DFT results

Q: What does DD-PBE0 on HSE06 geometries give for a substitutional In impurity at the Al site in alpha-aluminium oxide (charge -1, spin 1/2, about C3 symmetry, nucleus: O with 4 Al at 1.85 to 1.99 Å, 3.15 Å from the atom with the most spin, mean of 3 alike) (remark: this charge is never the stable one)?
A: The isotropic ¹⁷O hyperfine coupling a is -7.63 MHz, the axial ¹⁷O hyperfine coupling b (A∥ = a + 2b) is -0.54 MHz, the quadrupole coupling eQVzz/h of ¹⁷O is 2.33 MHz and the net spin on the atom (in its Voronoi cell) is 0.006 electrons.